DFT results

tetragonal NbPd₁₅Sn₄ [P4/mmm, #123] was studied in r²SCAN, where its Im ε_inter at ħω = 0.5 eV equals 48, its Im ε_inter at ħω = 0.75 eV equals 46, its Im ε_inter at ħω = 1 eV equals 52, its Im ε_inter at ħω = 1.25 eV equals 52, its Im ε_inter at ħω = 1.5 eV equals 50 and its Im ε_inter at ħω = 2 eV equals 34.

Within r²SCAN, orthorhombic Co₄Ge₄Hf₂Sc [Immm, #71] is found to have a computed E_g (with SOC) of 0.00 eV.

Zr2Pd2In [P42/mnm] was studied in r²SCAN, where its indium 5p occupation number per atom equals 2.4 and its E_F-referenced center of mass of the occupied In 5p partial DOS equals -2.58 eV.

Within r²SCAN, monoclinic As₇GeZr₄ [Pm, #6] (remark: metallic, and in good metals electrons carry most of the heat) is found to have a Pugh's ratio B/G of 1.51, a v_l of 5.62 km/s, a transverse acoustic velocity of 3.33 km/s, a mean sound velocity v_m of 3.69 km/s, a T_D of 411 K and a theoretical minimum κ_L of 0.96 W m-1 K-1.

Within r²SCAN, orthorhombic Pt₂ScZn [Pmmn, #59] is found to have a ħω_p (intraband, unscreened) of 5.79 eV, a minimum unscreened ħω_p over polarizations of 4.60 eV, a first (lowest) plasmon energy of 12.32 eV, a quasi-static Q_LSPR (−ε_1/ε_2) at 633 nm of 0.41, a solar absorptance of an opaque sample of 38 % and a visible light transmittance of a 10 nm film of 29 %.

Within r²SCAN, orthorhombic Cu₃Sr₃Zn₂ [Cmcm, #63] is found to have an energy width ΔE of the hyperbolic window of 0.00 eV and an interband ε_2 averaged over 800–2500 nm of 42.

Within r²SCAN, monoclinic B₂BaO₆Sr₂ [C2/m, #12] is found to have a shear modulus of elasticity of 27.8 GPa, a modulus of elasticity of 70.2 GPa, a Poisson's ratio ν of 0.26, a mass density of 4.47 g/cm³, a bulk modulus under hydrostatic loading of 39.8 GPa and a universal elastic anisotropy index of 4.4.

Within r²SCAN, BiInSbO6 [P42nm] is found to have a ħω_p (intraband, unscreened) of 2.08 eV, a minimum unscreened ħω_p over polarizations of 1.04 eV, a first (lowest) plasmon energy of 1.23 eV, a transparency window width above the plasmon energy of 0.79 eV, a solar absorptance of an opaque sample of 77 % and a visible light transmittance of a 10 nm film of 77 %.

Within r²SCAN+rVV10 shifted to the HSE06 gap, monoclinic I₆KRb₃Tl₂ [C2/m, #12] is found to have an optical absorption edge at 1 μm⁻¹ (direct transitions only) of 4.31 eV, a computed blueshift of the absorption onset from the bandgap of 0.11 eV, an optical absorption edge at 10 μm⁻¹ (direct transitions only) of 4.66 eV, a direct-transition absorption coefficient α(589 nm) of 0.00 per μm and an ideal solar cell efficiency for a 0.5 μm thick absorber with direct absorption only of 0.0 %.

Within r²SCAN, β-sodium metavanadate [Pnma, #62] is found to have a Pugh's ratio B/G of 1.58, a v_l of 4.76 km/s, a transverse acoustic velocity of 2.79 km/s, a mean sound velocity v_m of 3.09 km/s, a T_D of 385 K and a theoretical minimum κ_L of 1.0 W m-1 K-1.

La2RhAu3Sn4 [P-4m2] was studied in r²SCAN, where its shortest Au–Sn bond length equals 2.65 Å, its shortest Rh–Sn bond length equals 2.68 Å and its shortest La–Rh bond length equals 3.47 Å.

Within r²SCAN, ScCoRuIn [F-43m] is found to have a reflectance dip wavelength of 460 nm and a R at the reflectance dip of 37 %.